At the HSEsol level, a neutral germanium vacancy defect (5-fold site) in tetragonal Cu4AgLa2Ge3 (P-4m2) (30-atom cell) shows a density of states within about 0.4 eV of the Fermi level of 0.316 states/eV per atom.
According to r2SCAN-L, phosphorus on the oxygen site in spinel VMg2O4 (1 in 16) has a density of states within about 0.4 eV of the Fermi level of 0.258 states/eV per atom, a spin polarisation near the Fermi level of 98.64 %, a net spin moment of the cell of 3 μB and a largest spin moment on one atom of 1.168 μB.
According to r²SCAN, BaSr2Zn (P4mm) has a volume of 44 Å³/atom.
At the HSE06 level, the (11-20) surface of MgNi4P2 (R-3m) (3.8 Å film) shows a calculated band gap of 0.0 eV.